Calculated properties

crystal & space group & case & functional & remark & result \\
\hline
MnCo3 & P-6m2 & (11-20) surface plane, 6.1 Å film & DFT-PBEsol & - & D(E) averaged from about 0.2 eV below to about 0.2 eV above EF 1.296 states/eV per atom; spin polarisation in the vicinity of the Fermi level -19.60 % \\
skippenite (Bi2Se2Te) & R-3m & Cd substituting for Bi, 1 in 14 & r²SCAN+rVV10 & - & substitutional energy 0.30 eV \\
CaYPt4Sn2 & P-6m2 & (11-20) surface, 6.8 Å film & DFT-PBEsol & - & surface formation energy 1.24 J m⁻² \\
CaLa2CoO6 & R-3 & neutral fluorine at an interstitial site (F_i), 30-atom cell, from the pure elements & DFT-r2SCAN & doubtful: the run may have ended in a false, metastable or unconverged electronic or spin state & formation energy E_f -1.72 eV \\
FeTlO3 & R-3 & - & DFT-PBEsol & not the ground state & total magnetic moment per atom 0.46 Bohr magnetons per atom \\
PdPtGe & P4/nmm & - & DFT-r2SCAN & - & D(E) averaged from about 0.2 eV below to about 0.2 eV above EF 0.147 states/eV per atom \\
Hf4C3N & P4/mmm & (110) surface plane, 4.6 Å film & SOGGA & doubtful: it includes the strain energy of another functional's geometry & surface formation energy 2.17 J m⁻² \\
SrYPt2P2 & P-3m1 & (11-20) surface plane, 6.1 Å film & DFT-r2SCAN & - & mean nearest-neighbour (NN) spacing 2.576 angstrom; geometric slab thickness excluding atomic radii 4.356 angstrom; shortest interatomic contact 2.335 angstrom \\
Fe2CoGaC & P2/m & B substituting for C, 1 in 6 & DFT-r2SCAN & - & substitutional energy 0.03 eV \\
Cd2HgSe2Te & Imm2 & (100) surface, 11.0 Å film & DFT-HSE06 & - & mean nearest-neighbour (NN) spacing 2.658 angstrom; geometric slab thickness excluding atomic radii 9.516 angstrom; shortest interatomic contact 2.599 angstrom \\
Hf2TiGeO8 & P2/m & - & DFT-r2SCAN & - & a-axis length 4.676 angstrom; lattice parameter b 3.075 angstrom; c 9.350 angstrom \\
Ni3Si & I4/mmm & (100) surface, 3.5 Å film & DFT-HSE06 & - & work function Φ 4.65 eV \\